DFT results

According to r2SCAN, Hf6PdCu (space group I4/mmm) has a permittivity at 633 nm (ε1) of -6.8 and a permittivity at 633 nm (ε2) of 26. At the r2SCAN+rVV10 level, HfNbSe4 (space group P2/m) shows a permittivity at 633 nm (ε1) of 1.6 and a permittivity at 633 nm (ε2) of 6.8.